First-principles data

Calculations on CsBaTaWO6 (space group F-43m) with r2SCAN, for the best-conducting or the mean polarisation (remark: above a zero of ε1 at 0.70 eV that is too damped to count) yield a lowest plasmon energy ħω_p (highest-conductivity or averaged polarization) of 1.85 eV.
Calculations on CuAu3Ga4Al4 (space group P-43m) with r2SCAN, for the best-conducting or the mean polarisation (remark: above a zero of ε1 at 2.06 eV that is too damped to count) yield a lowest plasmon energy ħω_p (highest-conductivity or averaged polarization) of 15.13 eV.
With r2SCAN+rVV10, for the best-conducting or the mean polarisation, we obtain for Bi2Hg4TaF12 (space group P1) (wavelength: 633, thickness: 10) a lowest plasmon energy ħω_p (highest-conductivity or averaged polarization) of 3.40 eV.
With r2SCAN, for the best-conducting or the mean polarisation, we obtain for Ca7MgPd (space group F-43m) a lowest plasmon energy ħω_p (highest-conductivity or averaged polarization) of 8.83 eV.
With r2SCAN, for the best-conducting or the mean polarisation, we obtain for tetragonal La5Bi2O6 (space group I4/mmm) a lowest plasmon energy ħω_p (highest-conductivity or averaged polarization) of 2.05 eV.
Calculations on HoRhGe2 (space group Immm) with r2SCAN, for the best-conducting or the mean polarisation (remark: above a zero of ε1 at 1.35 eV that is too damped to count) yield a lowest plasmon energy ħω_p (highest-conductivity or averaged polarization) of 17.22 eV.
With r2SCAN, for the best-conducting or the mean polarisation, we obtain for TaS3 (space group P21/m) a lowest plasmon energy ħω_p (highest-conductivity or averaged polarization) of 2.93 eV.
With r2SCAN+rVV10, for the best-conducting or the mean polarisation, we obtain for cubic PtTe3 (space group Ia-3d) (remark: above a zero of ε1 at 6.91 eV that is too damped to count) a lowest plasmon energy ħω_p (highest-conductivity or averaged polarization) of 18.51 eV.